Simulation summary

At the r²SCAN level, Ni3Pd2Pt3 in C2/m, #12 shows a site-projected magnetic moment of Pd of 0.27 μB. According to r²SCAN, Co(IO3)2 in P21 has a site-projected magnetic moment of Co of 2.56 μB. At the r²SCAN level, Ba2Mg2Zn in C2/c, #15 shows a site-projected magnetic moment of Ba of 0.04 μB. According to r²SCAN, Sc4InSbO in Cmcm has a site-projected magnetic moment of In of -0.04 μB and a site-projected magnetic moment of Sb of -0.03 μB. At the r²SCAN level, Nb6CoRu5 in C2/m, #12 shows a site-projected magnetic moment of Co of 1.61 μB. According to r²SCAN, ZrV6P4 in P-6m2, #187 has a site-projected magnetic moment of Zr of 0.12 μB. At the r2SCAN+U level, NaMnSi2O6 in C2/c, #15 shows a site-projected magnetic moment of Mn of 3.34 μB. At the r2SCAN+U level, KMgMoF6 in Imma, #74 shows a site-projected magnetic moment of Mo of 1.74 μB. According to r2SCAN+U, K4MgPu3O12 in Im-3m, #229 has a site-projected magnetic moment of Pu of 2.03 μB. At the r2SCAN+U level, Fr3CeF6 in C2/m shows a site-projected magnetic moment of Ce of 0.93 μB. According to r2SCAN+rVV10, Cs2Pu2HfSe6 in C2/m, #12 has a site-projected magnetic moment of Pu of 4.81 μB. At the r²SCAN level, VNi5Rh6 in Immm, #71 shows a site-projected magnetic moment of V of -0.77 μB. At the r²SCAN level, Nb2CrPt9 in P4/mmm, #123 shows a site-projected magnetic moment of Nb of 0.14 μB and a site-projected magnetic moment of Cr of 3.57 μB. According to r2SCAN+U, Na2CuNiF7 in Imma, #74 has a site-projected magnetic moment of Cu of 1.18 μB and a site-projected magnetic moment of Ni of -1.65 μB. At the r2SCAN+rVV10 level, RbSrNpBr6 in P-31c shows a site-projected magnetic moment of Np of 3.76 μB. At the r2SCAN+rVV10 level, C22H36CuN6O12 in P-1, #2 shows a site-projected magnetic moment of Cu of 0.71 μB.